With DFT (LDA), we obtain for MgSc3 (#44) (remark: doubtful: it includes the strain energy of another functional's geometry) a formation energy of 0.0 eV atom⁻¹. With DFT-r2SCAN, we obtain for hexagonal diamond elemental tin an average DOS within approximately ±0.2 eV of the Fermi level of 0.030 states/eV per atom. Calculations on the (11-20) CdZnS2 surface (#160) (slab thickness = 7.9 Å) with DFT-PBEsol yield an electron affinity (EA) of 4.1 eV. With PET-OMat-S (machine-learned potential), we obtain for a substitutional boron impurity at the carbon site (site 4 of 5) in 15R-carborundum (#160) (1 of 20 replaced) an energy of substitution of 2.0 eV. Calculations on an isolated sheet of titanium(IV) sulfide (#164) (1 monolayer) with optB88-vdW yield a cleaving energy of 0.5 J m⁻². With DFT-PBE, we obtain for the (100) Pd2GeSi surface (#31) (slab thickness = 5.2 Å) a specific surface energy of 1.1 J m⁻². Calculations on neutral gallium on the aluminum site in Ga3AlN4 (#156) (calculated in a cell of 32 atoms) with revPBE+D3 yield a calculated width of the largest electronic gap close to EF of 2.216 eV and a calculated highest occupied to lowest unoccupied eigenvalue gap of 2.216 eV. In experiments on Al0.25Ga0.75N (alloy, amorphous), the optical gap is 4.1 eV (film, from transmission cutoff near 300 nm, UV-visible transmission). With DFT-PBE, we obtain for the (001) tetragonal barium dioxide surface (#139) (slab thickness = 13.7 Å) (remark: doubtful: it includes the strain energy of another functional's geometry) a specific surface energy of 0.2 J m⁻². Calculations on a substitutional cobalt impurity at the titanium site in O3-NaTiO2 (#166) (1 of 7 replaced) with DFT (LDA) (remark: doubtful: it includes the strain energy of another functional's geometry) yield an energy of substitution of 4.0 eV. With DFT-PBE, we obtain for a neutral Zn vacancy in wurtzite ZnS (P63mc) (36-atom cell) a net μ_spin per cell of 0.000 μB and a max. atomic spin moment ms of 0.000 μB. With r2SCAN+rVV10, we obtain for neutral scandium on the aluminum site (site 2 of 2) in ScGa3Al2N6 (#156) (calculated in a cell of 36 atoms) a calculated width of the largest electronic gap close to EF of 3.090 eV and a calculated highest occupied to lowest unoccupied eigenvalue gap of 3.090 eV. Calculations on the (11-20) AuCuSnBi surface (#156) (slab thickness = 6.5 Å) with PET-OMAD-S (machine-learned potential) yield a specific surface energy of 0.7 J m⁻².